crystal; symmetry; case; theory; remark; result
SnPtS3Se; Cm; sheet, 1 layer; r2SCAN+D3(BJ); -; "average distance from each atom to its closest neighbor 2.458 Å; thickness t measured between outermost atomic centres 3.132 Å; unit-cell edge length a 3.637 Å; length of lattice vector b 12.50 Å"
Mg-Pd-Ag compound MgPd2Ag6; C2/m; -; SOGGA; -; theoretical E_gap 0.00 eV
MgZn2-type CaCd2; -; point defect Na_Ca, 1 in every 12 substituted; vdW-DF3-opt2; -; average DOS within approximately ±0.4 eV of the Fermi level 0.472 states/eV per atom
palladium germanide (Pd2Ge3); Pnma; (100) surface plane, thickness t = 8.4 Å; HSE; -; theoretical E_gap 0.00 eV
Pb3Se2Te (10-10) surface; P-3m1; thickness t = 11.4 Å; PET-OMat-S (machine-learned potential); -; surface formation energy 0.33 J/m2
Li-Zr-Pt-Ga compound LiZrPtGa; F-43m; -; PET-OMAD-S+D3(BJ) (machine-learned potential); -; heat of formation -0.88 eV per atom
V-Mo-Ni compound VMoNi14; Imm2; -; GGA-PBEsol; -; heat of formation -0.06 eV per atom
Ir-Rh-Ti-Al compound Ir6Rh6TiAl3; Fmm2; -; PET-OMAD-S (machine-learned potential); -; "Voigt–Reuss–Hill shear modulus 124.4 GPa; Young's modulus (Voigt–Reuss–Hill average) 321.6 GPa; highest Gamma-point phonon wavenumber of the calculated cell 301.3 1/cm; enthalpy of mixing ΔH_mix from the Pmmm end members Ir3Rh3Al2 and Ir3Rh3Ti2 -7.454 meV/atom; ν_VRH 0.292; polycrystalline P-wave velocity 5.434 km s⁻¹"
ScInLa2Se6; Pm; -; r²SCAN; -; hole effective mass (harmonic mean over directions) 0.521 m0
Al2SSe2 (110) surface; Imm2; thickness t = 10.8 Å; HISS; -; electron affinity χ 3.77 eV
Bi2SbGaTe6; -; two-dimensional (2D) nanosheet; optPBE-vdW; -; electron affinity χ 5.09 eV
Ga2GeO; Fdd2; -; GAM; -; average DOS within approximately ±0.4 eV of the Fermi level 0.113 states/eV per atom
HfTi2C2N; I4mm; point defect Vac_C× (next to 4 Hf and 2 Ti), supercell size: 30 atoms; optPBE-vdW; -; average DOS within approximately ±0.4 eV of the Fermi level 0.280 states/eV per atom
lithium barium niobium nitride (Li3Ba2NbN4); C2/c; (001) surface plane, thickness t = 19.1 Å; r²SCAN; -; valence band maximum below the vacuum level 3.07 eV
strontium ruthenium cobalt germanide (Sr2RuCo3Ge4); C222; point defect Pb_Ge (next to 4 Co), 1 in every 12 substituted; PET-MAD-S 1.6 (machine-learned potential); -; substitution energy E_sub 1.34 eV
Ca-Pt-Ga compound CaPt2Ga2; -; slab cut parallel to the (100) plane, thickness t ≈ 8 Å (ordered-cell indices); r2SCAN-L; -; WF 3.81 eV
Hf2NiAsP; P63/mmc; point defect Pt_Ni, 1 in every 6 substituted; GGA-PBEsol; -; average DOS within approximately ±0.4 eV of the Fermi level 0.228 states/eV per atom
Y-Sc compound YSc4; I4/mmm; -; PET-OMAD-S (machine-learned potential); -; heat of formation 0.06 eV per atom
In3GaP2Sb2; P3m1; point defect Sn_In (next to 3 P and 1 Sb), 8.33% Sn-doped; HSE; doubtful; "total spin moment m_s of the cell 0.000 μ_B; max. atomic spin moment m_s 0.000 μ_B"
gamma-MoC; -; point defect Ni_Mo, 1 in every 18 substituted; r²SCAN; -; average DOS within approximately ±0.4 eV of the Fermi level 0.289 states/eV per atom
Sb6S4Te5; Cm; -; PET-MAD-S 1.6+D3(BJ) (machine-learned potential); without LO-TO splitting; highest-frequency Γ mode without LO–TO splitting 290 1/cm
SrCa2YPd; P4/mmm; neutral Ca vacancy (site 2 of 2), 30-atom cell; r²SCAN; -; "average outward breathing displacement of the defect's nearest neighbours -0.398 Å; maximum displacement of a host atom from its unrelaxed position 1.040 Å"
strontium vanadium oxide (Sr2V2O7); C2/m; point defect Ti_V, 1 in every 6 substituted; r²SCAN; -; "total spin moment m_s of the cell 1 μ_B; max. atomic spin moment m_s 0.439 μ_B"
europium zinc germanide (EuZn2Ge2); I4/mmm; -; HSE; -; "average DOS within approximately ±0.4 eV of the Fermi level 0.264 states/eV per atom; spin polarization around the Fermi energy 18.78 %; max. atomic spin moment m_s 6.978 μ_B"
chalcopyrite CuBSe2; I-42d; Bi substituting for Se, 5% Bi; r²SCAN; -; "unit-cell edge length a 5.320 Å; c 9.736 Å; mean dopant–neighbour distance over the 2 closest atoms 2.333 Å; change in average atomic volume 1.931 %"
wolframite-type MgMoO4; P2/c; point defect Pd_Mg, 1 in every 4 substituted; OFR2; doubtful: it includes the strain energy of another functional's geometry; substitution energy E_sub 5.91 eV
Ca5Si2Bi; Fmmm; point defect Ca_i×, vs. pure elements, 32 atoms/cell; HSE; doubtful: it includes the strain energy of another functional's geometry; formation enthalpy 2.98 eV
Co-Ni-Ga compound CoNi2Ga6; P-3m1; point defect Au_Ni, 1 in every 8 substituted; PET-OMat-S (machine-learned potential); -; substitution energy E_sub 0.22 eV
CuAg3Nb4O12; P1; -; r2SCANh; -; theoretical E_gap 1.54 eV
BiSb3Se4Te2; Cm; -; r2SCAN+D3(BJ); -; hole effective mass (harmonic mean over directions) 0.395 m0
Zr-Sc-Fe-Co compound Zr5Sc3Fe2Co6; C2; -; MACE-MPA-0 (machine-learned potential); -; average volume per atom 15.8 A^3/atom
Y4CuSeS2; P2/m; Te substituting for Se, 1 in 4; HSE; -; substitution energy E_sub 1.24 eV